Calculated properties

[RPBE//rev-vdW-DF2] reaction MoH2(EtCp)2* → MoH2(EtCp)* + (EtCp)* on Mo(110) precovered with 9.1 O per nm², surface cell area 1.75 nm² (remark: an adsorbate's ring lies on the surface, and has nearly left its metal): activation energy from the adsorbed reactant = 0.16 eV
[RPBE//rev-vdW-DF2] dissociation of adsorbed CH₃OH into adsorbed CH₂OH and H on Rh(111) at an EtCp precoverage of 1.9 nm⁻², surface cell area 1.57 nm²: activation energy from the adsorbed reactant = 1.19 eV, transition-state energy relative to the separately adsorbed products = 0.94 eV, ETS − E(gas-phase reactant) = 1.21 eV